Simulation summary

formula	system	method	remark	result
(Sc, F) co-doped anatase TiO2 (2 Sc_Ti + 2 F_O in 8 f.u.)	most stable of the configurations tested, unstressed C2/m structure	r²SCAN+rVV10	not checked against measurements	average bond length dav of Sc 2.069 Å; shortest Sc–ligand distance 2.033 Å; Sc effective coordination number 5.9; max. Sc displacement from ideal site 0.09 Å; average bond length dav of Ti 1.929 Å; shortest Ti–ligand distance 1.804 Å
perovskite SrHfO3 with 1 Sc and 1 Ta both substituting for Hf per 8 formula units	most stable of the configurations tested, unstressed P-1 structure	r²SCAN+rVV10	not checked against measurements	average bond length dav of Sc 2.096 Å; shortest Sc–ligand distance 2.074 Å; Sc effective coordination number 5.9; max. Sc displacement from ideal site 0.00 Å; max. O displacement from ideal site 0.45 Å